{"compound": "monoclinic ZrO2", "space_group": "P21/c", "system": "Sr on Zr's site next to Ta on Zr's site, charge -2, spin 1/2, about C1 symmetry, nucleus: Ta with 7 O at 1.95 to 2.27 Å, part of the defect and with the most spin", "method": "PBEsol on HSE06 geometries", "remark": "transition-metal guests' couplings missed their lab check; the orbital term is left out, and may be large; the isotropic part lacks core polarization", "axial ¹⁸¹Ta hyperfine coupling b (A∥ = a + 2b) [MHz]": -51.4}
{"compound": "β-Si3N4(0001) with surface group densities of 6.0 nm⁻² for NH2 and 6.0 nm⁻² for NH", "system": "etch step (*N)ZrF3 + HCl(g) → *NH + ZrClF3(g) (HCl breaking the last Zr-N back bond; once the site has reacted with 2 HF; Zr in place of the reacting Si atom; the site also has a dative bond to *NH2), 1.50 nm² cell", "method": "r2SCAN+rVV10", "remark": "not checked against measurements; a lower adsorbed state, with the proton already passed, may exist", "adsorption energy before reaction (negative if bound) [eV]": -0.37}
{"compound": "hydroxylated anatase TiO2(001), with 4.7 terminal OH per nm²", "system": "surface Ti atom (bonded to 6 O; 1.5 Å below the adsorbate-free surface's top heavy atom; Ti-O 1.81 to 2.16 Å) beside intact adsorbed ZrCl4, coverage 0.78 per nm²", "method": "r2SCAN ΔSCF on r2SCAN+rVV10 geometries", "remark": "its lab check passed, but had no case like this; the real surface's full reconstruction is left out; less sure, as electrons probably drifted into a level that the hole pulls down; less sure for a transition metal in a compound", "core-level Ti 2p3/2 binding-energy shift (relative to the substrate's own line) [eV]": -0.28, "final-state (screening) part of the Ti 2p3/2 shift (relative to the substrate's own line) [eV]": 0.24}
{"compound": "monoclinic HfO2", "system": "lanthanum–fluorine complex (La_Hf–F_i), charge -2, atom: Hf with 7 O at 2.00 to 2.32 Å and 1 F at 2.24 Å, 2.2 Å from the defect", "method": "PBEsol ΔSCF on r2SCAN geometries", "remark": "such values missed their lab check, which had only other elements; the frozen core may make Hf's shifts 10 to 20% too large", "core-level Hf 4f binding-energy shift (relative to the perfect crystal) [eV]": -0.39}
{"compound": "amorphous InGaZnO4 with 6.9 OH/nm²", "system": "band of the Ga-O stretch of OH bonded to Ga (one mode per cell) at the reacting site after the step O-MoO2Cl* + H2O → O-MoO2(OH)* + HCl (earlier: MoO2Cl2 binds at O-H and loses Cl as HCl), 1.2 nm² cell", "method": "DFT (PBEsol)", "remark": "one small patch, and a learned potential made the glass; the product may have lower forms", "mean length of the stretching bonds [Å]": 1.889}
{"compound": "the third transition state in the aqueous cleavage of the Si-H bond of SiH2(OH)-H by F⁻", "system": "3 further explicit waters, etchant at 1 mol/L, associative path; at this point: H transfer", "method": "ωB97M-V/SMD//B3LYP-D4", "intrinsic atomic orbital charge on the central Si [e]": 1.45, "intrinsic atomic orbital charge on the leaving H [e]": -0.62}
{"compound": "gas-phase dissociative electron attachment e⁻ + Sn(iPr)(NMe2) → Sn(NMe2) + iPr⁻", "method": "CCSD(T)//ωB97X-D3(BJ)", "remark": "not checked against measurements", "thermochemical threshold energy at 0 K [eV]": 2.37}
{"compound": "reactant complex of the gas-phase reaction Ru(C2H5)Cp(CO)2 + Si(OH)(OSiH3)3 → Ru(C2H5)(OH)(CO)2 + Si(OSiH3)3(cyclo[CHCHCHCHCH])", "system": "singlet; second reactant: a molecular model of a lone silanol; surface modeled: silica", "method": "PBE0-D3(BJ)//ωB97X-D3(BJ)", "remark": "not checked against measurements", "enthalpy at 298 K relative to the separated reactants [kJ/mol]": -34.9}